Simulation summary

1. Si diffusion via the O–Si⁴⁺–O path at the -0.8%-strained SiO2/Si(001) interface (model A, hop around site 17, ∠Si–O–Si = 142° and 165°): HSE06 (VASP, on a learned potential's structure, mesh: 2) migration barrier 1.22 eV
2. O hopping along O-Si⁴⁺-O in large amorphous SiO2, model E (around 130: Si-O-Si 131° and 149°) at -2.2% strain: r2SCAN (VASP, on a learned potential's structure) migration barrier 2.62 eV